Calculated properties

Experiment gives Al2O3 (phase not stated) a cohesive energy of 728.32 kcal/mol (0 K). According to diffusion Monte Carlo on cohesion (with LDA's fixed nodes), Al2O3 (space group Cmc21) has a DMC cohesive energy of 6.35 eV atom⁻¹.
At the diffusion Monte Carlo on cohesion (with LDA's fixed nodes) level, PbFCl-type strontium fluoride chloride shows a DMC cohesive energy of 4.91 eV atom⁻¹.
According to diffusion Monte Carlo on cohesion (with LDA's fixed nodes), PbFCl-type calcium hydride bromide has a DMC cohesive energy of 3.45 eV atom⁻¹.
At the diffusion Monte Carlo on cohesion (with LDA's fixed nodes) level, Na2CN2 (sodium cyanamide) (space group C2/m, #12) shows a DMC cohesive energy of 4.44 eV atom⁻¹.
According to diffusion Monte Carlo on cohesion (with LDA's fixed nodes), Al2CS (space group R-3m, #166) has a DMC cohesive energy of 5.13 eV atom⁻¹.
According to diffusion Monte Carlo on cohesion (with LDA's fixed nodes), Rb6MgBr8 (rubidium magnesium bromide) (space group Fm-3m, #225) has a DMC cohesive energy of 3.16 eV atom⁻¹.
At the diffusion Monte Carlo on cohesion (with LDA's fixed nodes) level, Y2OS2 (space group C2/m, #12) shows a DMC cohesive energy of 6.37 eV atom⁻¹.
According to diffusion Monte Carlo on cohesion (with LDA's fixed nodes), urea (CH4ON2) (space group P-421m) has a DMC cohesive energy of 4.23 eV atom⁻¹.
At the diffusion Monte Carlo on cohesion (with LDA's fixed nodes) level, SiI2Cl (space group C2/m, #12) shows a DMC cohesive energy of 2.89 eV atom⁻¹.
According to diffusion Monte Carlo on cohesion (with LDA's fixed nodes), C2SF6 (space group P21/m) has a DMC cohesive energy of 3.68 eV atom⁻¹.
At the diffusion Monte Carlo on cohesion (with LDA's fixed nodes) level, MgBe2N2 (space group P-3m1) shows a DMC cohesive energy of 4.792 eV atom⁻¹.
According to diffusion Monte Carlo on cohesion (with LDA's fixed nodes), Ca3(BO3)P (space group P63/mmc, #194) has a DMC cohesive energy of 5.49 eV atom⁻¹.